First-principles data

r2SCAN+rVV10//rev-vdW-DF2 predicts that CH3O adsorbed on the (111) face of iridium with an existing adlayer of 1.9 acac/nm² (1.61 nm² cell, acac: acetylacetonate) (remark: the same calculation in rev-vdW-DF2 missed its lab check on clean surfaces; the clean surface's cell may differ in width) has a change in adsorption energy from the clean surface (positive if weaker) of -0.12 eV. rev-vdW-DF2 gives the band of the Hf-F stretch of F bonded to two Hf (3 modes per cell) on a-HfO2 with an areal F density of 6.7 atoms nm⁻² (A_cell = 1.2 nm²) (remark: such values missed their lab check in r2SCAN+rVV10; one small patch, and a learned potential made the glass; less sure, as it couples to atoms that were held) a harmonic wavenumber (intensity-weighted mean) of 457 cm-1.